r2SCAN+U run on perovskite VTmO3 finished: rms vibrational amplitude of Tm in the a direction at 298 K = 0.058 Å, b-axis RMS displacement of Tm at 298 K = 0.071 Å, 298 K rms displacement ⟨u_c²⟩^(1/2) of thulium atoms = 0.067 Å, rms vibrational amplitude of V in the a direction at 298 K = 0.054 Å, b-axis RMS displacement of V at 298 K = 0.057 Å, 298 K rms displacement ⟨u_c²⟩^(1/2) of vanadium atoms = 0.057 Å
r2SCAN+rVV10 run on SnCs2I4Br2 in C2/m, no. 12 finished: energy above hull (E_hull) = 9 meV atom⁻¹, cohesive energy (E_coh) = 2.73 eV atom⁻¹, D_calc = 4.76 g/cm^3, energy of formation including the spin-orbit interaction = -1.192 eV atom⁻¹